DFT results

We ran DFT (r2SCAN) on VAsSiO (Pmma) (at the lattice parameters of CrAsSiO) and found that its net magnetic moment μ is 0.4 μB per atom.

When HfZrOsCo (F-43m) is calculated with DFT (PBEsol), the net magnetic moment μ is 0.2 μB per atom.

When Ca2CrO4 (I4/mmm) is calculated with LAK, the net magnetic moment μ is 0.3 μB per atom.

When C38-type MnAlGe ((001) plane strained biaxially by -2.25%) is calculated with HISS, the net magnetic moment μ is 1.1 μB per atom. Experiment gives unstrained MnAlGe (Cu2Sb type, P4/nmm) a saturation moment per atom of 0.567 μB (spontaneous moment).